With PBE0-D3(BJ)//ωB97X-D3(BJ), we obtain for the gas-phase dissociative electron attachment e⁻ + Al(vinyl)3 → Al(vinyl)2⁻ + C2H3 (remark: not checked against measurements) a reaction threshold energy from thermochemistry at 0 K of 2.74 eV.
Calculations on vacancy-assisted Mg migration in RuAl (ruthenium monoaluminide) (space group No. 221) (Ru-substitutional, in a pair with V_Ru, rich limits at Δμi = 0 or zero vacancy formation energy, whichever is reached first, without other compounds) with PBEsol on r²SCAN geometries (remark: the same calculation in r2SCAN missed its lab check; an upper bound; diffusion in real samples may be far faster) yield an activation energy of diffusion with equilibrium vacancies, Ru-rich of 3.95 eV and an activation energy of diffusion with equilibrium vacancies, Al-rich of 2.69 eV.
Calculations on gaseous cyclo[C(CH3)CH2CH2CH2CH] (at 10 Pa with 100 Pa N2 as the bath gas) with unimolecular rate theory on ωB97M(2)//PBE0-D3(BJ) (remark: the same calculation in ωB97M-V missed its lab check on main-group rates; faster routes may be missing) yield a log10 of the total first-order rate constant for one-step unimolecular decomposition, in s⁻¹, at 100 °C of -22.3, a log10 of the total first-order rate constant for one-step unimolecular decomposition, in s⁻¹, at 200 °C of -14.9, a log10 of the total first-order rate constant for one-step unimolecular decomposition, in s⁻¹, at 300 °C of -10.1, a log10 of the total first-order rate constant for one-step unimolecular decomposition, in s⁻¹, at 400 °C of -6.6 and a decomposition temperature at a total one-step unimolecular rate of 0.01 s⁻¹ of 610 °C.
With PBE0-D3(BJ)//ωB97X-D3(BJ), we obtain for the reactant complex of the gas-phase abstraction TaH3Cp2 + H → TaH2Cp2 + H2 (doublet) (remark: not checked against measurements; strong spin-orbit coupling is left out) a H(298 K) − ΣH(free reactants, 298 K) of -2.0 kJ mol⁻¹.
Calculations on the reaction Cl* + H* → HCl(g) (recombinative desorption) at the two atoms of one dimer (Si-Cl and Sn-H) on Si(001) 2×1 surface without co-adsorbates (A = 2.36 nm² per surface cell) with transition-state theory on rev-vdW-DF2//r²SCAN+rVV10 (remark: r2SCAN+rVV10 missed its lab check on barriers; the products lie above the transition state) yield a log10 of the rate constant in s⁻¹ at 400 °C of 1.5, a log10 of the rate constant in s⁻¹ at 600 °C of 4.2, a log10 of the rate constant in s⁻¹ at 800 °C of 5.9 and a log10 of the rate constant in s⁻¹ at 1000 °C of 7.0.
With HISS, we obtain for a dangling bond of Ge3≡Ge• type near the Ge(001)/GeO2 interface (depth 0.8 Å in Ge at interface 1, EF at the Ge valence-band maximum, relative to isolated H2 molecules) (remark: one site in one model; not checked against measurements) a defect formation energy at charge +1, measured from the H-passivated configuration of the site of 1.19 eV, a defect formation energy at charge 0, measured from the H-passivated configuration of the site of 0.89 eV and a defect formation energy at charge -1, measured from the H-passivated configuration of the site of 1.20 eV.
With r²SCAN+rVV10//rev-vdW-DF2, we obtain for ruthenium deposition via Ru(CH2CHCHCH2)(CO)3(g) + 4/3 HCHO(g) → Ru(s) + 2 C2H2(g) + 13/3 CO(g) + 7/3 H2(g) (remark: this method missed its lab check, putting depositions too far uphill) a ΔEel for the reaction of 8.11 eV, a ΔG at 200 °C with each gas at 1 bar of 3.06 eV, a ΔG at 300 °C with each gas at 1 bar of 2.17 eV and a ΔG at 400 °C with each gas at 1 bar of 1.27 eV.
With RPBE on r²SCAN geometries, we obtain for vacancy-assisted Mo migration in ZrN (zirconium(III) nitride) (space group No. 225) (Zr-site substitutional–vacancy pair, vacancy also on the Zr site) (remark: not checked against measurements; activation energies built on it missed their lab check) a 3D migration barrier of 3.68 eV and a highest saddle-point energy for solute jumps, relative to the most stable solute–vacancy pair of 3.68 eV.
Calculations on an O atom (bonded to 3 In and 1 Ga; 2.69 Å from the defect) at an O vacancy holding two H (charge 0; as two H on metals; the missing O was bonded to 2 In, 1 Ga and 1 Zn; nearest metals Ga at 2.2 Å, Zn at 2.2 Å, In at 2.2 Å, In at 2.3 Å and In at 3.6 Å) in a-InGaZnO (In:Ga:Zn = 10:1:1) with r2SCAN (remark: not checked against measurements; a learned potential made the glass; with the core hole its sign may differ) yield an initial-state contribution to the O 1s binding energy shift from the average over O atoms in the defect-free film of 0.14 eV and a change in the atom's initial-state O 1s binding energy on introducing the defect of 0.07 eV.
With rev-vdW-DF2, we obtain for gaseous Ni(C4H11NO)(acac)2 (C4H11NO has SMILES CN(C)CCO) (from the crystal with space group P-1, 2 formula units per primitive cell) a permanent electric dipole moment (μ) of 2.73 D, a smallest harmonic vibrational wavenumber ν̃_min of 21 cm-1, an average Ni–O bond length of 2.045 Å and an average Ni–N bond length of 2.159 Å.
With B2GP-PLYP-D3(BJ)//ωB97X-D3(BJ), we obtain for the reaction Rh(O2CH)2(g) + e⁻ → Rh(O2CH)⁺(g) + O2CH⁻(g) + e⁻ (remark: not checked against measurements) a reaction threshold energy from thermochemistry at 0 K of 8.84 eV.
With r²SCAN+rVV10//rev-vdW-DF2, we obtain for CHCHCHC on Rh(211) (remark: the same calculation in rev-vdW-DF2 missed its lab check; the slab's lower magnetic state isn't used) a formation energy relative to CH4(g) and H2(g) of 3.54 eV.
Calculations on the reaction GeH4(g) + Cl* → H* + GeH3Cl(g) (exchange with a surface group; the two bonds swap partners) at a surface Si atom on Cl-terminated Si(001)-(2×1) under +1.5% biaxial strain (A = 2.44 nm² per surface cell) with ωB97M-V//r²SCAN+rVV10 (remark: not checked against measurements) yield an activation barrier relative to the adsorbed state of 1.62 eV, a ΔE‡ measured from the infinitely separated reactants of 1.46 eV, an activation energy of the reverse reaction starting from the adsorbed products of 1.46 eV and an overall kinetic barrier for reaction and desorption (largest cumulative climb between any state and a later one) of 1.62 eV.
With r²SCAN+rVV10, we obtain for a free-standing (-201) film of 6 cation layers cut from β (C2/m) Ga2O3 (indexed on a 12.2 × 3.0 × 5.8 Å cell, 2×1 cell, with 2 HCl taken up on each face per 45 Å² cell) (remark: not checked against measurements) an E_surf (mean of both faces, relative to the crystal and free HCl at 0 K) of -0.16 J m⁻², an energy relative to the bulk β (C2/m) phase and free HCl at 0 K of -36.3 meV per cation and a reaction energy per HCl taken up by the bare film (negative if exothermic) of -2.025 eV.
With HSE06 ΔSCF on r²SCAN+rVV10 geometries, we obtain for a surface Hf atom (bonded to 6 O, and to N of the adsorbate; 1.5 Å below the adsorbate-free surface's top heavy atom) beside the adsorbed product of the step O-H* + O-Hf(NMe2)3* → (O)2Hf(NMe2)2* + HNMe2 (earlier: Hf(NMe2)4 binds at O-H and loses NMe2 as HNMe2) on hydroxylated m-HfO2(-111) with terminal and bridging OH coverages of 2.3 and 2.3 nm⁻² (coverage = 0.76/nm2) (remark: its lab check passed, but had no case like this; the product may have lower forms; less sure for a transition metal in a compound) a XPS chemical shift of Hf 4f7/2 from the substrate component of -0.06 eV.
Calculations on an O atom (neighbours Ga at 1.92 Å (which has 4 O), Ga at 1.96 Å (5 O), Zn at 1.99 Å (4 O), In at 2.27 Å (6 O)) in a-InGaZnO (In:Ga:Zn = 4:1:1) (quenched structure 4, no defects, broadening of 1 eV, energy axis shifted so the ZnO peak matches experiment) with LAK with a full core hole on r²SCAN geometries (remark: such values missed their lab check; a learned potential made the glass) yield a photon energy at which the O K-edge absorption cross section first reaches 0.25 Mb of 532.73 eV, an O K-edge XAS intensity-weighted average energy (IWAE, 528–548 eV) of 538.59 eV, an O K-edge XAS peak position (1st of 2 peaks) of 534.9 eV and a hν at the 2nd of 2 O K-edge absorption maxima of 537.6 eV.
Calculations on Ni transport along the Σ9 (221) symmetric [1-10]-tilt grain boundary in face-centered cubic Ag with PBEsol (remark: the same calculation in r2SCAN missed its lab check; may depend on the cell's width) yield a segregation energy, E_seg, with respect to the most stable bulk site in Ag (negative for attraction) of -0.05 eV.
Calculations on an O atom (bonded to 2 Ga and 1 Zn; 2.89 Å from the defect) at an O vacancy holding one H (charge +1; as H on metal; the missing O was bonded to 2 Ga and 1 Zn; nearest metals Ga at 1.8 Å, Zn at 2.3 Å, Ga at 2.3 Å, Zn at 3.1 Å and Ga at 3.1 Å) in a-InGaZnO (In:Ga:Zn = 1:3:6) with r2SCAN (remark: not checked against measurements; a learned potential made the glass; without the cell's charged background, about 0.2 eV higher per unit of positive charge; with the core hole its sign may differ) yield an initial-state contribution to the O 1s binding energy shift from the average over O atoms in the defect-free film of 0.14 eV and a change in the atom's initial-state O 1s binding energy on introducing the defect of 0.10 eV.
Calculations on B on Si's site in 4H-SiC (space group P63mc) (4H polytype, charge -1, C3v symmetry, local vibrational mode: the 3rd highest of 3, mostly of atoms other than the defect's B, in a phonon gap) with HSE06 at r²SCAN's lattice (remark: its lab check passed, but had no case like this) yield a harmonic vibrational frequency of 683 cm-1.
Calculations on Si(OH)3–NHBH2 + H2O (aqueous Si–N cleavage, SiBN cluster model) (associative pathway in pure water, 3 extra explicit H2O) with ωB97M-V/C-PCM//B3LYP-D4 (remark: this method missed its lab check; in ωB97M-V/SMD it lies below a neighboring minimum, so is no barrier from that side) yield a free energy of activation from the separated reactants to the first transition state at 25 °C (Si–O bond formation with 2 hydrogen transfers) of 100.3 kJ mol⁻¹.
With r²SCAN+rVV10, we obtain for a 4-atom Cu cluster on bare TaC(100) (lowest heaped or upright form) a closest Cu···Cu contact within the cluster of 2.27 Å, a d_min(C_surf) of 1.89 Å, a cluster net charge from Bader analysis of -0.14 e, a cluster net spin magnetic moment from Hirshfeld analysis of 0.0 μB and a metal–support adhesion energy of the whole cluster, with the free cluster held in its adsorbed shape (positive if bound) of 6.45 eV.
With ωB97M-V/SMD//B3LYP-D4 with no outer waters, we obtain for Ga(CH3S)(H2O)5²⁺ (aq) (octahedral, singlet, ligand bound by 1 thiol S; ligand, in any protonation state: methanethiolate) a Wiberg bond order from Ga to the ligand's thiol S of 0.91, a smallest Wiberg bond order among the Ga–OH2 bonds of 0.35 and a max. WBI(Ga–OH2) of 0.36.
With PBEsol + Boltzmann transport with a constant mean free path, we obtain for T2-phase Ta5GeB2 (at the r2SCAN equilibrium geometry) (remark: the same calculation in r2SCAN missed its lab check) an apparent Hall density at T = 295 K based on the magnitude of the average RH of 1.38 ×10²² cm⁻³ and a Hall mobility per nm of mean free path at 295 K of 2.35 cm²/Vs.
Calculations on the reaction SiH3CH3(g) + H* → SiH2CH3* + H2(g) (exchange with a surface group; the two bonds swap partners) at a surface Ge atom next to Ge on H/Si(001)-(2×1) surface (in-plane supercell area of 2.36 nm²) with transition-state theory on RPBE//r²SCAN+rVV10 (remark: not checked against measurements) yield a log10 of the pseudo-first-order rate constant (s⁻¹) for reaction of a free site with the gas at 1 Torr and 400 °C of -13.3, a log10 of the pseudo-first-order rate constant (s⁻¹) for reaction of a free site with the gas at 1 Torr and 600 °C of -9.4, a log10 of the pseudo-first-order rate constant (s⁻¹) for reaction of a free site with the gas at 1 Torr and 800 °C of -6.9 and a log10 of the pseudo-first-order rate constant (s⁻¹) for reaction of a free site with the gas at 1 Torr and 1000 °C of -5.2.